Simulation summary

We ran r2SCAN on BaAlPaO₅ [C2/c] and found that its hole effective mass at 6° from the c axis is 1.5 m_e, its effective mass of holes at 6° to the bc-plane normal is 12 m_e and its effective hole mass parallel to b is 13 m_e. We ran r2SCAN on the Mössbauer signal from 237Np nuclei in Yb₂NpO₆ [P4₂/mnm] and found that its Np isomer shift relative to NpAl₂ is -60 mm/s. We ran r2SCAN on Hf₃VC₂As₂ [P3m1] and found that its nearest-neighbour V–C distance is 2.21 angstrom, its nearest-neighbour Hf–C distance is 2.28 angstrom, its nearest-neighbour V–As distance is 2.55 angstrom and its nearest-neighbour Hf–As distance is 2.70 angstrom. We ran HSE06 on Ra2LuSbO6 [Fm-3m] and found that its theoretical band-gap energy is 5.00 eV. We ran r2SCAN+rVV10 on Ni₂AsSe₂ [P6₃/mmc] and found that its mean Bader atomic volume of nickel is 10.7 Å3, its mean Bader atomic volume of arsenic is 16.4 Å3 and its mean Bader atomic volume of selenium is 22.8 Å3. When Ag2TeS [Cm] is calculated with r2SCAN+rVV10 shifted to the HSE06 gap, the theoretical offset of the absorption onset above the band gap is 0.75 eV, the E_onset (direct absorption, α = 10/μm) is 1.48 eV, the coefficient of direct absorption for 589 nm light is 31 per μm and the ideal PCE at 0.5 μm absorber thickness (direct transitions only) is 10.2 %. We ran r2SCAN on SrMgPdCu [R3m] and found that its formation energy from the elements is -0.36 eV/atom. We ran r2SCAN on Mg₃Al₁₁ [Immm] and found that its imaginary part of the dielectric constant due to interband transitions at 3 eV is 8.6 and its imaginary part of the dielectric constant due to interband transitions at 5 eV is 1.7. When Rh₂AsO₆ [P4₂/mnm] is calculated with r2SCAN, the formation energy from the elements is -1.06 eV/atom. When Cd(HF2)2 [Fddd] is calculated with r2SCAN, the volume per atom is 10.2 Å³ per atom. When HgSnI₂ [R3m] is calculated with r2SCAN+rVV10 shifted to the HSE06 gap, the theoretical offset of the absorption onset above the band gap is 0.39 eV, the E_onset (direct absorption, α = 10/μm) is 2.84 eV, the coefficient of direct absorption for 589 nm light is 0.61 per μm and the ideal PCE at 0.5 μm absorber thickness (direct transitions only) is 16.4 %. We ran r2SCAN on elpasolite K₂NaLuF₆ and found that its stiffness coefficient c11 is 95.2 GPa, its stiffness coefficient c12 is 18.4 GPa and its stiffness coefficient c44 is 17.7 GPa.